First-principles data

Q: What does EV93 give for C6H5ClN2 (P-1) (remark: doubtful)?
A: The hole mass (harmonic mean over directions) is 5.262 m_e.

Q: What does r2SCAN meta-GGA give for Ga2BAs2Sb (P3m1)?
A: The bulk modulus is 76 GPa.